{"compound": "L21 Mn2VSi", "method": "r2SCAN", "formation energy from the elements [eV per atom]": -0.4}
{"compound": "EuAg2Si2", "space_group": "I4/mmm", "method": "r2SCAN", "interband imaginary permittivity ε″ at 0.5 eV": 103, "interband imaginary permittivity ε″ at 0.75 eV": 38, "interband imaginary permittivity ε″ at 1 eV": 17, "interband imaginary permittivity ε″ at 1.25 eV": 14, "interband imaginary permittivity ε″ at 1.5 eV": 11, "interband imaginary permittivity ε″ at 2 eV": 13}
{"compound": "CaYZnAl", "space_group": "F-43m", "method": "r2SCAN", "reflectance (λ = 450 nm) [%]": 60, "reflectance (λ = 550 nm) [%]": 54, "reflectance (λ = 633 nm) [%]": 50, "reflectance (λ = 650 nm) [%]": 49}
{"compound": "C18H36Cl4N8O6Pt", "space_group": "P-1", "method": "r2SCAN+rVV10", "calculated SOC-corrected minimum direct gap [eV]": 2.36}
{"compound": "hexagonal NaCaYH6", "space_group": "P-6", "method": "r2SCAN", "electron effective mass for density of states calculations [m_e]": 3.0, "effective DOS N_c (T = 300 K) [cm⁻³]": 1.3e+20, "energy separation to the next conduction band [eV]": 0.56, "effective mass (holes) [m_e]": 1.8, "m*_DOS,h [m_e]": 4.6, "effective density of states in the valence band at 300 K [cm⁻³]": 2.5e+20}
{"compound": "hexagonal BaMg3Au2", "space_group": "P6/mmm", "method": "r2SCAN", "unscreened Drude plasma energy [eV]": 3.96, "minimum Drude plasma frequency over polarization directions [eV]": 3.01, "lowest bulk plasmon energy [eV]": 8.81, "−ε_1/ε_2 at 633 nm": 1.5, "solar absorptance of an opaque sample [%]": 26, "daylight transmission at 10 nm thickness [%]": 35}
{"compound": "cubic Fr4NaHg3F12", "space_group": "Im-3m", "method": "r2SCAN", "mean atomic volume [Å3/atom]": 19}
{"compound": "hexagonal HfNi2As", "space_group": "P63/mmc", "method": "r2SCAN", "interband imaginary permittivity ε″ at 3 eV": 15, "interband imaginary permittivity ε″ at 5 eV": 13}